DFT results

formula, space group, case, method, remark, WF [eV]
Hf2Sn2PtSe10, -, "point defect As_Se (site 3 of 10) in a sheet, dopant: As, 5%", GGA-PBEsol, doubtful, 5.4
(100) Ti3Sn2N5 surface, C2/m, film thickness 15.0 Å, r²SCAN, -, 3.9
YZnGa3, I4mm, "(100) surface, 8.3 Å film", LDA, -, 4.4
TiIr8, I4/mmm, "(110) surface, 23.0 Å film", GGA-PBEsol, -, 5.4
(110) CdO surface, I4/mcm, film thickness 10.8 Å, LDA, doubtful, 5.1
(001) CaNi4Ge6 surface, I-42m, film thickness 8.7 Å, HSE, -, 4.5
(001) Zr2In surface, C2/m, film thickness 6.9 Å, GGA-PBEsol, -, 3.7
Sc4PtAu2Zn, R-3m, "(11-20) surface, 11.7 Å film", r2SCAN+SOC, -, 3.7
(10-10) Hf2AlN MAX phase surface, -, film thickness 13.7 Å, r²SCAN, -, 3.9
(100) AuAg4In surface, Cmmm, film thickness 4.1 Å, GGA-PBEsol, "doubtful: the k-mesh, or the interpolation on it, may be too coarse", 4.4
(010) YSc5S6 surface, C2/m, film thickness 16.5 Å, r²SCAN, -, 2.9
PuSi, Pnma, "(001) surface, 11.2 Å film", HSE, -, 3.6
(100) BaZnIn3 surface, I4mm, film thickness 4.7 Å, r²SCAN, -, 3.6
(110) ZrNbN surface, P4/nmm, film thickness 9.3 Å, HSE, -, 3.8
(11-20) Nb2AuC surface, R3m, film thickness 9.4 Å, BLYP, -, 2.8
(010) Y6BiSe5 surface, C2/m, film thickness 12.3 Å, BEEF-vdW, -, 3.1
TaWMo2, Immm, "(010) surface, 6.7 Å film", r²SCAN, -, 4.8
Ca2Ga3Al, -, "slab model of the (010) surface, roughly 9 angstroms thick, using the ordered phase's crystallographic axes, outermost aluminum atoms replaced by germanium", GGA-PBEsol, -, 3.7
(001) IrRh2 surface, I41/amd, film thickness 17.1 Å, r2SCAN+SOC, -, 5.4
(101) Zr2TiGa2 surface, P4/mbm, film thickness 8.3 Å, HSE, doubtful, 3.6
(100) Zr3SiO surface, Cmcm, film thickness 7.0 Å, r2SCAN+SOC, -, 3.1
(10-10) ScTiNi surface, P-62m, film thickness 14.5 Å, LDA, -, 3.5
Ir2PdNi, R-3m, "(11-20) surface, 4.0 Å film", r²SCAN, -, 4.7
ScHf3Pt2, -, "slab model of the (110) surface, around 8 Å in thickness, indices relative to the ordered structure's axes", r²SCAN, -, 3.3
(11-20) KRhSe2 surface, R-3m, film thickness 3.9 Å, r²SCAN, -, 3.3
(100) BaPt2Zn2 surface, I4/mmm, film thickness 6.5 Å, GGA-PBEsol, -, 3.7
(11-20) Ir2RhCo3 surface, P3m1, film thickness 3.9 Å, HSE, doubtful, 4.5
VPd2Au, R3m, "(11-20) surface, 6.9 Å film", HSE, -, 4.5
VRu2Zn, Fm-3m, "(110) surface, 4.2 Å film", HSE, doubtful, 4.8
(110) WNi2Cu surface, P4/mmm, film thickness 3.8 Å, LDA, -, 4.7
(11-20) La2Pt3NiIn2 surface, P3m1, film thickness 6.9 Å, optB88-vdW, -, 3.2
(10-11) Ag5Al2 surface, R-3m, film thickness 10.0 Å, vdW-DF-C09, "doubtful: the cells may differ in a second way, such as a distortion that only some of them made, so their differences needn't come from the stated change", 4.3